First-principles data

compound; system; functional; remark; binding energy of the Ru 3d5/2 photoemission line (zero at the Fermi level, calibrated using one measured line) [eV]; Ru 3d5/2 CLS relative to the substrate component [eV]
uncovered (0001) face of ruthenium; "surface Ru atom (bonded to H and 9 Ru, and to Si of the adsorbate; 0.1 Å above the adsorbate-free surface's top heavy atom; one of 2 alike) beside the adsorbed product of the step SiH3(NiPr2) → SiH3* + NiPr2*, adsorbed at a surface density of 0.99 × 10¹⁴ per cm²"; RPBE ΔSCF on r2SCAN+rVV10 geometries; "its lab check passed, but had no case like this; the product may have lower forms"; 279.81; -0.18